HfN on nitride planes Al·Al·Al·Al·Al·Al·Al·Al·Al·Al·Al·Al·Al on GaN at −2.4% strain, In in channel plane 2 was studied in GGA-PBEsol (remark: planes in order from the GaN), where its ⟨ΦB⟩ equals 1.59 eV, its smallest out-of-plane buckling of a nitride atomic layer equals 0.59 Å, its depth of the two-dimensional electron gas equals 3.53 Å and its subband energy separation equals 1.11 eV.